Computed values

a (111) superlattice of perovskite SrTiO3 and SrSnO3, 3 and 1 cation planes in turn, stress-free, space group C2/m, pseudocubic axes a ≤ b ≤ c by PBEsol on r²SCAN+rVV10 geometries (remark: not checked against measurements) => average Born effective charge of Sn along the a axis 5.19 e, mean Born charge of tin in the b direction 5.20 e, Born effective charge along c averaged over all Sn ions 5.20 e, average Born effective charge of O along the a axis -2.96 e, mean Born charge of oxygen in the b direction -2.96 e, Born effective charge along c averaged over all O ions -2.96 e